Computed values

compound; space group; system; functional; remark; result
monoclinic ZrO2; P2_1/c; As-for-O substitution (As_O), oxygen site having 3 zirconium neighbours, mean distance 2.09 Å, excess of spin-up over spin-down worth 0 μB at charge +3 and 1 μB at charge +2, charge +3 relaxed to a metastable form; HSE; "it has rearranged away from the named sites; one charge is never the lowest (negative U); such energies were too low in their lab check"; "vertical emission energy if radiative (electron capture at charge +3) 0.99 eV; vertical photoionization energy (electron release from charge +2) 3.97 eV"
monoclinic HfO2; -; W–vacancy complex (W_Hf–V_O), O site with 3 Hf at avg. 2.08 Å, spin moment 2 μB for charge +2 and 1 μB for charge +1, metastable state at charges +2 and +1; HISS; such values missed their lab check; "vertical emission energy if radiative (electron capture at charge +2) 1.43 eV; vertical photoionization energy (electron release from charge +1) 3.55 eV"
diamond cubic Si; Fd-3m; As–Si complex (As_Si–Si_i), μ_tot(q = +1) = 0 μB, μ_tot(q = 0) = 1 μB; r²SCAN; "it has rearranged away from the named sites; such energies were too low in their lab check"; "vertical emission energy if radiative (electron capture at charge +1) 0.36 eV; vertical photoionization energy (hole release from charge +1) 0.41 eV"
3C-SiC; F-43m; Mg on Si's site, net spin 2 μB at charge 0 and 1 μB at charge -1; HSE; such energies were too low in their lab check; "vertical emission energy if radiative (electron capture at charge 0) 1.05 eV; vertical photoionization energy (electron release from charge -1) 1.73 eV; vertical emission energy if radiative (hole capture at charge -1) 0.49 eV; vertical photoionization energy (hole release from charge 0) 1.18 eV"